Computed values

r2SCAN gives Si self-diffusion along the Σ11 (113)[1-10] symmetric tilt grain boundary in diamond-cubic Si (charge 0) (remark: not checked against measurements) a Si self-interstitial migration energy along [1-10] of 0.39 eV and a Si self-interstitial migration energy along [33-2] of 0.45 eV.